{"formula": "Si(100)-(2×1), with one H on each dimer atom", "case": "reaction Si-H* + BCl3 → Si-Cl* + BHCl2 (ligand's swap with surface hydrogen), 1.18 nm² cell", "xc": "transition-state theory on r2SCAN+rVV10", "remark": "not checked against measurements", "base-10 log of the elementary-step rate constant, in s⁻¹, from the adsorbed initial state at 300 °C": 5.8, "base-10 log of the elementary-step rate constant, in s⁻¹, from the adsorbed initial state at 400 °C": 6.7}